Q: What does DD-PBE0 on HSE06 geometries give for a N-for-P substitution paired with a H interstitial in zinc-blende InP (charge 0, spin 1/2, about C3v symmetry, nucleus: P with 4 In at 2.56 to 2.59 Å, 4.92 Å from the atom with the most spin, mean of 6 alike)?
A: The spin-up minus spin-down electron count in the atom's Voronoi cell is 0.007 electrons.